DFT results

At the PET-OMat-S (machine-learned potential) level, HfZrVN₃(11-20) surface (P3m1) (9.5 Å thick) shows a γ_surf of 2.17 J/m^2.

At the GGA-PBE level, a Sb-for-Nb substitution in NbMoSe₂Te₂ (P-6m2) (substituted fraction x = 1/4) (remark: doubtful: it includes the strain energy of another functional's geometry) shows a substitution energy E_sub of 3.19 eV.

According to GGA-PBE, Bi substituting for Se in Cd4Te3Se (P-43m) (1 in 4) (remark: doubtful: it includes the strain energy of another functional's geometry) has a substitution energy E_sub of 2.12 eV.

According to GGA-PBE, Ti₃Co₃GeSi₂ (P31m) has a lattice parameter a of 6.046 Å and a unit-cell parameter c of 3.773 Å.